LiScSe4Zn2 in I-42m
functional: PBEsol0
calculated E_g^dir: 3.919 eV

GeZn in Cm
functional: DFT (r2SCAN)
remark: doubtful
average Fermi velocity: 6.559 10⁵ m/s

CdMg2Se4Zn in I-42m
functional: DFT (r2SCAN)
formation energy per atom: -1.13 eV per atom

PSSbSe2 in Cm
functional: MACE-MPA-0+D3(BJ) (machine-learned potential)
Γ-point frequency of the computational cell's topmost phonon branch: 333.4 cm⁻¹